dehydrated amorphous SiO2 with strained, exposed Si sites and 1.4 free OH/nm², surface O atom (bonded to H and Si; donating an H bond to O; 0.8 Å below the adsorbate-free surface's top heavy atom) beside reacted tBuCOOH (split into C5H9O2 (on Si) and H (on O)), adsorbed at a surface density of 0.69 × 10¹⁴ per cm² | r2SCAN on r2SCAN+rVV10 geometries (remark: one small patch, and a learned potential made the glass; the surface is metastable, as it has a lower form; other products may be lower) | net Bader charge of the oxygen atom in the ground state -1.49 e | O Bader charge (core-hole state, incl. hole charge) -0.87 e